DFT results

Compound, Method, Shortest bond from adsorbate C to surface Rh [Å], Longest C-C bond length within the adsorbate [Å]
CH3CH2CH2C adsorbed on the Rh (211) facet, rev-vdW-DF2, 2.10, 1.53